{"compound": "TaVO₄ (100)", "space_group": "Cmmm", "system": "9.8 Å thick", "method": "DFT-PBEsol", "remark": "doubtful", "largest single-site spin moment (m_max) [μB]": 2.095}